collision-limit rate theory on PW6B95-D3(BJ)//ωB97X-D3(BJ) predicts that the homogeneous gas-phase protolytic reaction between Al(CH3)2Cl and H2O2 producing Al(CH3)2(OOH) and HCl (remark: the same calculation in ωB97M-V missed its lab check on rates; no saddle was found, and the real rate may be far lower) has a log10 of an upper bound on the rate constant in cm³ molecule⁻¹ s⁻¹ (100 °C, high-pressure limit) of -13.0, a log10 of an upper bound on the rate constant in cm³ molecule⁻¹ s⁻¹ (200 °C, high-pressure limit) of -12.4, a log10 of an upper bound on the rate constant in cm³ molecule⁻¹ s⁻¹ (300 °C, high-pressure limit) of -12.0 and a log10 of an upper bound on the rate constant in cm³ molecule⁻¹ s⁻¹ (400 °C, high-pressure limit) of -11.7.

collision theory for hard spheres 5 Å across predicts that the gas-phase reaction MoCl5 + Si(OSiH3)3 → MoCl4 + SiCl(OSiH3)3 (second reactant: a molecular model of an E′ centre, which is a threefold Si with an unpaired electron; surface modeled: silica) (remark: not checked against measurements; no saddle was found, and the real rate may be far lower) has a log10 of an upper bound on the rate constant in cm³ molecule⁻¹ s⁻¹ (100 °C, high-pressure limit) of -9.7, a log10 of an upper bound on the rate constant in cm³ molecule⁻¹ s⁻¹ (200 °C, high-pressure limit) of -9.6, a log10 of an upper bound on the rate constant in cm³ molecule⁻¹ s⁻¹ (300 °C, high-pressure limit) of -9.6 and a log10 of an upper bound on the rate constant in cm³ molecule⁻¹ s⁻¹ (400 °C, high-pressure limit) of -9.5.

collision-limit rate theory on r²SCAN-D4//ωB97X-D3(BJ) predicts that the homogeneous gas-phase protolytic reaction between NiCl2 and CH3OH producing Ni(CH3O)Cl and HCl (remark: the same calculation in ωB97M-V missed its lab check on rates; no saddle was found, and the real rate may be far lower) has a log10 of an upper bound on the rate constant in cm³ molecule⁻¹ s⁻¹ (100 °C, high-pressure limit) of -15.2, a log10 of an upper bound on the rate constant in cm³ molecule⁻¹ s⁻¹ (200 °C, high-pressure limit) of -13.8, a log10 of an upper bound on the rate constant in cm³ molecule⁻¹ s⁻¹ (300 °C, high-pressure limit) of -12.9 and a log10 of an upper bound on the rate constant in cm³ molecule⁻¹ s⁻¹ (400 °C, high-pressure limit) of -12.3.

collision-limit rate theory on PBE0-D3(BJ)//ωB97X-D3(BJ) gives the gas-phase ligand-exchange reaction YCl3 + Al(CH3)3 → Y(CH3)Cl2 + Al(CH3)2Cl (remark: not checked against measurements; no saddle was found, and the real rate may be far lower; the pair may be trapped as a complex) a log10 of an upper bound on the rate constant in cm³ molecule⁻¹ s⁻¹ (100 °C, high-pressure limit) of -16.9, a log10 of an upper bound on the rate constant in cm³ molecule⁻¹ s⁻¹ (200 °C, high-pressure limit) of -14.9, a log10 of an upper bound on the rate constant in cm³ molecule⁻¹ s⁻¹ (300 °C, high-pressure limit) of -13.7 and a log10 of an upper bound on the rate constant in cm³ molecule⁻¹ s⁻¹ (400 °C, high-pressure limit) of -12.7.